* Cu6Zn7Al4Se8S8 (P1), (-111) surface: DFT-r2SCAN E_surf 0.51 J/m2
* PdSnTe (R3), (11-20) surface: DFT-r2SCAN E_surf 0.74 J/m2
* CsC5 (C2/m), (001) surface: r2SCAN+rVV10 E_surf 0.19 J/m2
* La15TcO15Se4S8F (Pm), (203) surface: DFT-r2SCAN (remark: may be polar) E_surf 0.74 J/m2
* LuAG (Lu3Al5O12), (100)-oriented surface: DFT-r2SCAN (remark: may be polar) E_surf 2.60 J/m2
* La2SiO3S2(110) surface (I4/m, no. 87): DFT-r2SCAN E_surf 0.76 J/m2
* Ca4YSb3(0001) surface (P-31m, no. 162): DFT-r2SCAN E_surf 0.52 J/m2
* BaNiO2(101) surface (Cmcm, no. 63), no spin: r2SCAN+rVV10 E_surf 0.96 J/m2
* CaSnTe2(10-11) surface (R-3m, no. 166): r2SCAN+rVV10 E_surf 0.47 J/m2
* In3AlAs4 (P-43m), (331) surface: DFT-r2SCAN (remark: may be polar) E_surf 0.79 J/m2
* NdPa4O10(0001) surface (R-3m, no. 166): DFT-r2SCAN E_surf 0.95 J/m2
* Ho2ScHfRe4Os4(20-21) surface (P3m1, no. 156): DFT-r2SCAN E_surf 2.64 J/m2
* hcp Cd(10-12) surface: r2SCAN+rVV10 (remark: perhaps lowered by a distortion) E_surf 0.74 J/m2 [experimental value: Cd (phase not stated): mean surface energy = 0.675 J/m² (563 to 573 K)]
* LiAuO2(100) surface (C2/m, no. 12): DFT-r2SCAN (remark: perhaps lowered by a distortion) E_surf 0.38 J/m2
* Ni2PtSi6(051) surface (Immm, no. 71), no spin: DFT (LDA) E_surf 1.24 J/m2
* ZnTiV2O8(11-2) surface (C2/m, no. 12): DFT-r2SCAN E_surf 0.54 J/m2